zirconium beryllium boride (Zr4BeB7) (space group P-6m2, no. 187) by DFT (r2SCAN) → K0 226 GPa
In3ZnAsSe4 (space group R3m, no. 160) by DFT (r2SCAN) → K0 27 GPa